Simulation summary

We ran rev-vdW-DF2 on the reaction NbI5* + SiCl3* → NbI4* + SiCl3I* on the Si-terminated NbSi2(10-12) surface (remark: further bonds break past the saddle) and found that its transition-state Nb–I bond length for the bond being broken is 3.35 angstrom, its transition-state I–Si distance for the bond being formed is 3.26 angstrom, its imaginary frequency of the transition state (magnitude, rigid slab) is 52 cm-1, its total net Bader charge of the adsorbed species in the TS geometry is -1.26 e and its ΔZPE‡ (forward) is -0.01 eV.